DFT results

a-InGaZnO4 with 6.9 surface OH sites per nm², band of the In-O stretch of OH bonded to In and Zn (mixed with the Al-O stretch of O bonded to Al, Ga and In; Ga-O stretch of O bonded to Al, Ga and In; 2 modes per cell) at the reacting site after the step O-H* + O-AlMe2* → (O)2AlMe* + CH4 (earlier: AlMe3 monomer binds at O-H and loses Me as CH4), A_cell = 1.2 nm² | DFT-PBEsol (remark: such values missed their lab check in r2SCAN+rVV10; one small patch, and a learned potential made the glass; another conformer than in r2SCAN+rVV10; the product may have lower forms) | intensity-weighted mean harmonic frequency: 466 cm⁻¹
diamond-cubic Ge (Fd-3m), substitutional aluminum impurity neighboring interstitial oxygen, at the measured lattice, charge -1, Cs symmetry, local vibrational mode: the highest of 4, shared by the defect's Al and O | DFT (r2SCAN) | ω_harm: 953 cm⁻¹ | harmonic vibrational frequency (64-site supercell, single k-point): 955 cm⁻¹ | harmonic vibrational frequency with ¹⁸O substituted for ¹⁶O at the defect O atom: 909 cm⁻¹
Q³ α-cristobalite SiO2(101) surface (4.9 SiOH nm⁻²), band of the antisymmetric deformation of CH3 bonded to O (2 modes per cell) at the reacting site after the step O-HfCl3* + MeOH → O-HfCl2(OMe)* + HCl (earlier: HfCl4 binds at O-H and loses Cl as HCl), A_cell = 1.6 nm² | DFT-PBEsol (remark: such values missed their lab check in r2SCAN+rVV10; the product may have lower forms) | intensity-weighted mean harmonic frequency: 1423 cm⁻¹
(0001) surface of β-Si3N4 bearing 6.0 NH2 and 6.0 NH per square nanometer, band of the rock of NH2 bonded to Hf (one mode per cell) at the reacting site before the step N-HfCl(NH2)2* + NH3 → N-Hf(NH2)3* + HCl (earlier: HfCl4 binds at N-H and loses Cl as HCl, then NH3 replaces the grafted group's Cl with NH2, releasing HCl (twice)), A_cell = 1.5 nm² | rev-vdW-DF2 (remark: such values missed their lab check in r2SCAN+rVV10; less sure, as it couples to atoms that were held) | harmonic vibrational wavenumber ν̃: 626 cm⁻¹
alpha-quartz GeO2, aluminum at the germanium position neighboring nitrogen at the oxygen position, charge +1, C1 symmetry, local vibrational mode: the highest of 5 found about its light atoms, mainly a stretch of O-N | RPBE at r²SCAN's lattice (remark: its lab check passed, but had no case like this) | ω_harm: 1129 cm⁻¹
bare Si(001)-2×1, band of the rock of NH2 bonded to Ge (one mode per cell) at the reacting site after the step NH3(g) → NH2* + H* (at neighbouring atoms of two dimers in one row (bare Ge and bare Ge)), A_cell = 2.4 nm² | r²SCAN+rVV10 (remark: the product may have lower forms) | harmonic vibrational wavenumber ν̃: 891 cm⁻¹ | ω_harm (D in place of H): 659 cm⁻¹
(2×2)-O/Ru(0001), 0.25 ML in hcp hollow sites, band of the antisymmetric deformation of CH3 bonded to Pt (4 modes per cell) at the reacting site after the step Pt(MeCp)Me3 → Pt(MeCp)Me2* + Me*, A_cell = 1.0 nm² | rev-vdW-DF2 (remark: such values missed their lab check in r2SCAN+rVV10; the product may have lower forms) | intensity-weighted mean harmonic frequency: 1401 cm⁻¹
2H-MoS2, selenium at the sulfur position neighboring interstitial hydrogen, 2H polytype, at the measured lattice, charge -1, Cs symmetry, local vibrational mode: the 3rd highest of 3, a bend or wag of H across its bond to S | hybrid DFT (HSE06) | ω_harm: 703 cm⁻¹
monoclinic HfO2, titanium at the hafnium position neighboring interstitial hydrogen, charge 0, C1 symmetry, local vibrational mode: the 3rd highest of 3, a bend or wag of H across its bond to O | HSE06 at r²SCAN's lattice (remark: may lie within the host's longitudinal optical band) | ω_harm: 883 cm⁻¹
bare Rh(111), band of the up-and-down vibration of H bonded to three Rh (one mode per cell) at the reacting site after the step N2H4 → NHNH2* + H* (N2H4 dissociates at a bond to H), 1.0 nm² cell | DFT-PBEsol (remark: such values missed their lab check in r2SCAN+rVV10; the product may have lower forms) | harmonic vibrational wavenumber ν̃: 1118 cm⁻¹
clean Mo(110) surface, band of the antisymmetric Mo-C stretch of C bonded to three Mo and O (mixed with the skeletal bend at C bonded to three Mo and O; one mode per cell) at the reacting site after the step Ru(dmbd)(CO)3 → Ru(dmbd)(CO)2* + CO* (dmbd = 2,3-dimethylbutadiene), A_cell = 1.1 nm² | r²SCAN+rVV10 (remark: such values missed their lab check in r2SCAN+rVV10; the product may have lower forms) | harmonic vibrational wavenumber ν̃: 316 cm⁻¹ | ω_harm (D in place of H): 315 cm⁻¹
wurtzite GaN (P63mc), aluminum at the gallium position neighboring a gallium vacancy, charge -2, C1 symmetry, local vibrational mode: the 4th highest of 5 found about its light atoms, in a phonon gap | DFT (r2SCAN) (remark: its lab check passed, but had no case like this) | ω_harm: 397 cm⁻¹